First-principles data

Within PBE, Pd5In6 [#123] is found to have an E_form of -0.46 eV per atom.
BaCuScTe3 [#63] was studied in HSEsol, where its E_form equals -1.39 eV per atom.
Within PBE, Ta2CN2 [Cmcm] is found to have an E_form of -0.44 eV per atom.
Cs2CN2 [#12] was studied in PBE, where its E_form equals -0.42 eV per atom.
LuYPt2In [#136] was studied in r²SCAN, where its E_form equals -1.18 eV per atom.
SiTe4 [#166] was studied in PBE+D3, where its E_form equals 0.08 eV per atom.
MnO [#136] was studied in r²SCAN+U+rVV10, where its E_form equals -1.91 eV per atom. Experimentally, MnO (Fm-3m) has a formation enthalpy of -90.8 kcal/mol (298 K).
Within HSE06+D3, Cu2GaI5 [#5] is found to have an E_form of -0.39 eV per atom.
Within r²SCAN, Li2Gd2InSn [#187] is found to have an E_form of -0.55 eV per atom.
Within r²SCAN, PaSi2 [#191] is found to have an E_form of -0.52 eV per atom.
U4CPS2 [#166] was studied in r²SCAN, where its E_form equals -1.28 eV per atom.
Zn2PN3 [#44] was studied in r²SCAN, where its E_form equals -0.46 eV per atom.
Within r²SCAN+U, NiWF6 [#148] is found to have an E_form of -2.55 eV per atom.
Na3Bi [#225] was studied in r²SCAN+rVV10, where its E_form equals -0.50 eV per atom. Experimentally, Na3Bi (P63/mmc) has a formation enthalpy of -190.5 kJ/mol.
Within r²SCAN+rVV10, Pb2CdI6 [#164] is found to have an E_form of -0.71 eV per atom.
K6MgSi8 [#58] was studied in r²SCAN, where its E_form equals -0.10 eV per atom.